First-principles data

Task: estimate the hybrid DFT (HSE06) result for the (100) surface of HfTiS4 (C2/m) (ending in 2 S over HfTi, from the bulk band edges).
Answer: ionization potential (IP) 6.7 eV

Q: What does DFT (r2SCAN) give for a (10-1) slab of monoclinic CaMn2Bi2 (P21/m) (Bi termination above Mn, from the bulk band edges)?
A: The ionization potential (IP) is 3.7 eV.